First-principles data

According to ωB97X-D3(BJ), gaseous AlMe2(iPr-amd)⁺ (doublet, cation of: (N,N'-diisopropylacetamidinato)dimethylaluminium) has a Hirshfeld atomic charge of Al of 0.52 e, a net charge on each methyl ligand from Hirshfeld population analysis of -0.16 e, a Hirshfeld charge on the N,N'-di(propan-2-yl)ethanimidamidato ligand of 0.80 e, a Hirshfeld spin population on the Al atom of 0.02, a Hirshfeld spin population on each methyl ligand of 0 and a Hirshfeld spin population on the N,N'-diisopropylacetamidinato ligand of 0.98.
According to RPBE on rescaled r2SCAN geometries, cleavage fracture on (101) planes in TaAl3 (tantalum trialuminide) [I4/mmm] (D0_22, non-planar stepped separation, surface cell a = 5.04 Å, b = 7.40 Å, γ = 73°) (remark: not checked against measurements; may be of another magnetic state) has a work of cleavage into two relaxed surfaces with the energetically most favourable structure found at the r2SCAN level of 3.47 J/m2.
At the r2SCAN+rVV10 level, a short-circuited Mo(110)/Hf0.5Zr0.5O2(001)/Mo(110) capacitor with a polar Pca2_1 film (8 cation planes thick, ordered alloy, bcc Mo strained to fit the film, abrupt single-domain model, polarization counted from cubic fluorite, with V in place of all the outermost cations and 1/2 O added for each outermost cation at its top interface, polarized toward the top interface, at the interface that the polarization points away from) (remark: not checked against measurements) shows a number of contacts per unit area between film O and electrode Mo atoms of 18.9 per nm², a length of the shortest contact between oxygen in the film and molybdenum in the electrode of 2.06 angstrom, an average contact length d_avg from oxygen in the film to molybdenum in the electrode of 2.18 angstrom, a number of contacts per unit area between film Zr and electrode Mo atoms of 13.9 per nm², a length of the shortest contact between zirconium in the film and molybdenum in the electrode of 2.95 angstrom and an average contact length d_avg from zirconium in the film to molybdenum in the electrode of 3.43 angstrom.
According to r2SCAN, an O atom (bonded to 3 Ga and 1 Zn; to 2 Ga and 1 Zn without the defect; 2.67 Å from the defect) at an O vacancy with one H 2.2 Å away (charge -1; as H on metal; the missing O was bonded to 2 Ga and 1 Zn; the metals nearest to the vacant site are Ga at 1.2 Å, Zn at 1.9 Å, Ga at 2.4 Å, Ga at 2.7 Å and Zn at 3.1 Å) in a-Ga-Zn-O (cation ratio Ga:Zn = 2:1) (remark: such values missed their lab check; a learned potential made the glass; metals trap two of the electrons) has a ¹⁷O NMR quadrupolar coupling parameter C_Q of 2.36 MHz and an electric-field-gradient (EFG) asymmetry η of 0.62.
At the HSE06 on r2SCAN+rVV10 geometries level, F-doped 2H-MoSe2 (P63/mmc, 6.25% of Se sites substituted, 2.0×10²¹ cm⁻³) (bulk layered crystal, periodic neutral dopants, undoped r2SCAN+rVV10 lattice, site symmetry m, no SOC) (remark: not checked against measurements; another form is close in energy, and other methods may prefer it; one dopant per cell can't show mixed charge states) shows a no. of free carriers per dopant (host conduction or valence band) of 0.00.
According to r2SCAN+rVV10, the ligand transfer F* + NbCl5 → Cl* + NbFCl4, which hands Cl to a top Li atom (originally bonded to 5 F) on (100) facet of LiF (lateral cell area of 1.18 nm²) (remark: this method missed its lab check on barriers; a higher saddle may lie on the way; a lower path may exist) has an Ea from the adsorbed state of 0.82 eV, a saddle-point energy relative to the separated reactants of -0.44 eV, a transition-state energy relative to the adsorbed products of 0.57 eV and an Ea,overall (largest rise from any state to a later one, incl. desorption) of 1.31 eV.
According to r2SCAN on HSE06 geometries, the titanium-zirconium pair (Ti_Hf–Zr_Hf) in HfO2 (hafnia) [Pca21] (charge -1, spin 1/2, about C1 symmetry, nucleus: Zr with 7 O at 2.04 to 2.30 Å, part of the defect, 3.73 Å from the atom with the most spin) (remark: the electron may be partly the host's own) has a spin-up minus spin-down electron count in the atom's Voronoi cell of 0.010 electrons.
At the r2SCAN+rVV10 with HSE06 band edges level, a strontium substitutional on gallium (Sr_Ga) in GaAlSb2 [P-4m2] (ordered alloy, at the chemical-potential limit that minimizes the defect formation energy, μ_Sr = -2.3 eV and μ_Ga = -0.35 eV referenced to the elements) (remark: not converged with the cell's size; not checked against measurements) shows an E_form at the VBM (q = 0) of 2.86 eV, an E_form at the VBM (q = -1) of 2.96 eV and a formation energy ΔEf with the Fermi level at the center of the bandgap of 2.41 eV.
At the PBEsol ΔSCF on r2SCAN+rVV10 geometries level, a surface Al atom (bonded to 4 O and F, and to O of the adsorbate; 1.9 Å below the adsorbate-free surface's top heavy atom) beside intact adsorbed CO2 on amorphous Al2O3 bearing 7.2 fluorine atoms per square nanometer (areal coverage of 0.90 per square nanometer) (remark: its lab check passed, but had no case like this; one small patch, and a learned potential made the glass; the surface is metastable, as it has a lower form; its calibration, in a metal, may not carry over) shows an Al 2p3/2 BE (vs. E_vac of the adsorbate-free surface, one-point calibration to experiment) of 81.82 eV.
At the G0W0@ωB97X-D3(BJ)//ωB97X-D3(BJ) level, gaseous SiPhF2 (name: difluoro(phenyl)silicon) (remark: not checked against measurements) shows an ionisation energy of occupied level 1, counted from the highest, degenerate levels grouped of 8.7 eV, an ionisation energy of occupied level 2, counted from the highest, degenerate levels grouped of 9.7 eV, an ionisation energy of occupied level 3, counted from the highest, degenerate levels grouped of 10.0 eV, an ionisation energy of occupied level 4, counted from the highest, degenerate levels grouped of 12.0 eV, an ionisation energy of occupied level 5, counted from the highest, degenerate levels grouped of 12.4 eV and an ionisation energy of occupied level 6, counted from the highest, degenerate levels grouped of 12.7 eV.
According to PBEsol on r2SCAN geometries, V on Ta's site in TaSi2 [P6222] (rich limits set by the pure elements or spontaneous vacancies, ignoring other compounds) (remark: not checked against measurements) has a defect formation energy of dissolved V, Ta-rich chemical potentials, bulk V reference of 0.19 eV and a defect formation energy of dissolved V, Si-rich chemical potentials, bulk V reference of -1.56 eV.
According to harmonic transition-state theory on RPBE//rev-vdW-DF2, surface decomposition of SiF2I2* to SiF2I* + I* on the Si termination of Mo5Si3(110) (remark: the reactant is unbound in this method, so this means little) has a log10 of the rate constant of the forward reaction in s⁻¹ at 200 °C of 10.7, a log10 of the rate constant of the forward reaction in s⁻¹ at 300 °C of 11.0 and a log10 of the rate constant of the forward reaction in s⁻¹ at 400 °C of 11.2.
According to HSE06, the bismuth-carbon pair (Bi_Si–C_Si) in diamond cubic silicon (most stable configuration of each charge state) has an algebraically smallest eigenvalue of Pij, the elastic dipole tensor, in the +1 charge state with EF at the valence-band edge (positive if the crystal expands) of -5.7 eV, a middle of the three eigenvalues of the elastic dipole P, charge state q = +1, Fermi level pinned at the VBM, P > 0 for expansion of -5.7 eV and a largest elastic dipole eigenvalue at charge +1, Fermi energy at the valence-band maximum (positive if the lattice expands) of -3.0 eV.
According to HSE06, a lithium substitutional on hafnium (Li_Hf) in 1T-hafnium disulphide [P-3m1] (remark: this charge state isn't settled) has a d_min(Li–S), q = -3 of 2.60 angstrom and a Li dopant offset from the lattice site at q = -3 of 0.02 angstrom.
According to r2SCAN+rVV10, acetylacetone (enol) adsorbed on InP(100)-(2×2), ending in P dimers with one H each (molecular adsorption, coverage 0.72 nm⁻²) has a shortest non-bonded adsorbate O to surface In distance of 3.08 angstrom and a largest change in d(C–O) from the free to the adsorbed molecule of 0.012 angstrom.
According to TASK, an nitrogen vacancy with O added, close to the interface between SiO2 and Si3N4 (d_int = 0.7 Å (in a-Si3N4, from interface #1)) (remark: one site in one model; shallow levels aren't counted) has a preferred charge state for a Fermi level at the valence band top of amorphous Si3N4 of 1 e and a q at EF = E_CBM of amorphous Si3N4 of -1 e.